Calculated properties

half-Heusler LiZnAs (F-43m)
functional: GGA-PBEsol
bulk modulus B: 60 GPa

TiSnC2 (P-4m2)
functional: PET-MAD-S 1.6 (machine-learned potential)
bulk modulus B: 147 GPa